Computed values

compound, case, theory, remark, ECoN in cation layer 1 (numbered from the side with the higher vacuum level), ECoN in cation layer 2 (numbered from the side with the higher vacuum level), ECoN in cation layer 3 (numbered from the side with the higher vacuum level), ECoN in cation layer 4 (numbered from the side with the higher vacuum level), ECoN in cation layer 5 (numbered from the side with the higher vacuum level), ECoN in cation layer 6 (numbered from the side with the higher vacuum level)
free-standing (112) slab of tetragonal (P42/nmc) Hf₀.₅Zr₀.₅O₂ with 8 cation layers, "indexing cell: 3.6 × 3.6 × 5.2 Å, cation order: alternating Hf/Zr planes, HCl coverage: 1 per 37 Å² cell on each face", r2SCAN+rVV10, not checked against measurements; it may have no barrier to the lower form; sensitive to the arrangement of H; only metastable, 5.6, 6.0, 6.8, 6.5, 6.5, 7.1